With B3LYP, we obtain for monoclinic Zn2HfO4 (No. 12) (remark: without LO-TO splitting) a highest zone-center phonon of 726 cm⁻¹.